[SevenNet-l3i5 (machine-learned potential)] Mn23Si6 (Fm-3m), at 1.5 GPa: bulk elastic modulus = 185 GPa
[SCAN+rVV10] Ca4NiO6 (No. 167): average volume per atom = 12 Å³/atom
[QSGW] KBiHfTiO6 (F-43m): calculated band gap = 2.7 eV
[MACE-MPA-0 (machine-learned potential)] CoNi3Cu2 (No. 156): formation energy = 0.0 eV/atom
[PET-MAD-S 1.6 (machine-learned potential)] Sr3N2 (R-3c): elastic stiffness constant C44 = 26.14 GPa, Poisson's ratio (Voigt–Reuss–Hill average) = 0.301, longitudinal sound speed in the polycrystalline material = 4.549 km s⁻¹, shear sound speed (polycrystalline) = 2.429 km s⁻¹, Debye temperature derived from elastic moduli = 285.9 K
[GGA-PBEsol] thortveitite-type zinc pyrovanadate (remark: doubtful: it relaxed to a cell whose proportions differ from the given one's by over 8%): calculated band gap = 1.9 eV
[GGA-PBEsol] CaTiH6 (No. 166) (remark: doubtful: it relaxed to a cell whose proportions differ from the given one's by over 8%): lowest zone-centre optic mode frequency (negative when imaginary) = -888.0 cm-1
[r²SCAN] SrLi2SiTe4 (No. 23): average volume per atom = 30 Å³/atom
[r²SCAN] TiTaNbMo6 (No. 149), under biaxial strain of -0.75% in the (0001) plane: average volume per atom = 16 Å³/atom
[HSEsol] Fe9Co2Pd (No. 123): net spin moment = 2.5 μB/atom
[GGA-PBEsol] La2TaN3O (Immm): average volume per atom = 15 Å³/atom
[r2SCAN+rVV10] karelianite (vanadium sesquioxide), under biaxial strain of +1% in the (11-20) plane: reflectivity R(λ = 589 nm) = 13.09 %, n at 589 nm = 1.755, k (589 nm) = 0.698, n at 193 nm = 2.667, k (193 nm) = 1.092
[r²SCAN] LaNi7O12 (No. 204), pressurized to 3 GPa: unit-cell parameter a = 7.177 Å, density ρ = 6.663 g cm⁻³, ⟨dNN⟩ = 1.905 Å, smallest first-neighbour distance of lanthanum = 2.589 Å, maximum first-shell La–neighbour separation r_max = 2.589 Å, change in cell volume = -1.331 %
[PET-OMat-S (machine-learned potential)] Rh6Zn3Al2Ga (No. 65): average volume per atom = 14 Å³/atom
[r2SCAN+SOC] Ta3MoN2 (P3m1), +1.5% biaxial strain in the (0001) plane: electronic DOS in a window of about ±0.2 eV centered on the Fermi energy = 0.506 states/eV per atom, elastic strain energy = 4.925 meV/atom, average in-plane normal stress (+ tensile, − compressive) = 4.067 GPa
[vdW-DF3-opt2] MgTaRuPt (No. 216): formation energy = -0.5 eV/atom
[PET-OMat-S (machine-learned potential)] HfTiAu2 (No. 12), under uniaxial strain of +3.6% in the [100] direction: average volume per atom = 19 Å³/atom
[PET-MAD-S 1.6 (machine-learned potential)] LiYPo2 (No. 166): lowest zone-centre optic mode frequency (negative when imaginary) = 67.45 cm-1
[r2SCANh] Zn2Cd2SeTe3 (No. 38): calculated min. direct gap = 1.465 eV, 50th-percentile optical transition energy = 5.424 eV
[HSE] PdNiPtSi2 (Pmc21), +2.4% biaxial strain in the (100) plane, other dimensions held: calculated band gap = 0.0 eV
[GGA-PBEsol] Np2Rh2In (No. 127): average volume per atom = 20 Å³/atom
[GGA-PBEsol] La4MgIn3 (No. 166): elastic stiffness constant C33 = 102.9 GPa, elastic stiffness constant C44 = 17.29 GPa, Poisson's ratio (Voigt–Reuss–Hill average) = 0.313, longitudinal sound speed in the polycrystalline material = 3.435 km s⁻¹, shear sound speed (polycrystalline) = 1.791 km s⁻¹, Debye temperature derived from elastic moduli = 192.7 K
[r2SCAN+D3(BJ)] C8H10ClN3O (P-1), at 1 GPa: unit-cell parameter a = 6.863 Å, b = 8.208 Å, c lattice constant = 8.433 Å, density ρ = 1.550 g cm⁻³, ⟨dNN⟩ = 1.136 Å, smallest first-neighbour distance of nitrogen = 1.021 Å
[GGA-PBEsol] GaSe2 (No. 1): average volume per atom = 24 Å³/atom